Computed values

| Crystal | System | Method | Remark | Mean bond length of O bound to 4 cations (at the surface) [Å] | Mean Bader charge of O bound to 4 cations (at the surface) [e] |
|---|---|---|---|---|---|
| vacuum-separated HfO2 (111) slab containing 5 cation layers and constructed from the monoclinic structure (space group P21/c) | with 1 × (3 O replaced by 2 N) on each face per 49 Å² cell | r2SCAN+rVV10 | not checked against measurements | 2.21 | -1.36 |